Computed values

When a neutral Ag-on-Au antisite in Au2AgAl (P4/mmm) (32-atom cell, from the pure elements) is calculated with r2SCAN+SOC, the defect formation energy is 0.35 eV.